r²SCAN run on Ru3Zr3SiP2 (P-62m, No. 189) finished: elastic constant C11 = 365 GPa, elastic constant C12 = 129 GPa, elastic constant C13 = 162 GPa, elastic constant C33 = 327 GPa, elastic constant C44 = 118 GPa